formula; symmetry; method; calculated band-gap energy [eV]
BeSiAs2; Pmc2_1, no. 26; DD-RSH-CAM with spin-orbit coupling; 1.1
Al2SiSe; P-4m2, no. 115; HSE06; 1.1
TeSeO5; P-1, no. 2; HSE06; 3.2
PaSbO4; Pna2_1, no. 33; r2SCAN; 3.2